r2SCAN meta-GGA predicts that In₃MgTb₅ [P6₃/mcm] has an energy of formation of -0.50 eV/atom.
r2SCAN meta-GGA gives the CsInS₂(001) surface [C2/c] an ionization energy of 5.38 eV.
r²SCAN, for the best-conducting or the mean polarisation gives MnPd₆Ta [P4/mmm] (remark: above a zero of ε1 at 0.45 eV that is too damped to count) an energy of the lowest plasmon for the best-conducting or the mean polarisation of 9.23 eV.
r2SCAN meta-GGA predicts that BeMgTe₂ [I4̄2d] has an energy of formation of -0.72 eV/atom.